At the r²SCAN level, AsCoZr (space group F-43m) (+2.4% biaxial strain parallel to (001), zero out-of-plane strain) shows a computed bandgap of 1.28 eV. According to vdW-DF2, Ba2ScO4 (space group I4/mmm) has a computed bandgap of 0.00 eV. At the BEEF-vdW level, AsClSr2 (space group R-3m) shows a computed bandgap of 1.44 eV. At the HSE level, Cl2Cs2I2Sn (space group I4/mmm) shows a computed bandgap of 2.17 eV. Experiment gives it an optical gap of 2.62 eV (powder, diffuse reflectance).